Crystal	System	Functional	Remark	EB(Hf 4f7/2) (adsorbate-free surface E_vac = 0, calibrated to one experimental line) [eV]
hydroxylated monoclinic HfO2(-111), with 2.3 terminal OH and 2.3 bridging OH per nm²	surface Hf atom (bonded to 6 O, and to F of the adsorbate; 1.5 Å below the adsorbate-free surface's top heavy atom; one of 2 alike) beside reacted F2 (split into 2 × F (on Hf)), coverage 0.76 per nm²	HSE06 ΔSCF on r2SCAN+rVV10 geometries	its lab check passed, but had no case like this; its calibration, in a metal, may not carry over; other products may be lower; less sure for a transition metal in a compound	21.42